First-principles data

H_i in amorphous InGaZnO4 with a low mass density of 5.24 g/cm³, mean over sites
functional: HSE06
remark: a learned potential made the glass; not checked against measurements; the RPA puts such levels lower in energy
depth of the (+1/-1) level below the conduction band edge with only the hydride included in charge state -1: -0.75 eV